1. HfScN2 (space group P4/nmm), (2,2) superlattice: PBE K_0 231 GPa
2. Ta4GeSi7 (space group Imm2): r2SCAN electronic density of states near the Fermi level (within about 0.4 eV) 0.265 states/eV per atom
3. CrSe2, ultrathin sheet, bilayer, parallel stacking, Se over Cr: LDA work function 5.7 eV
4. HgHfO3 (space group R-3c): PBEsol mean atomic volume 13 Å^3/atom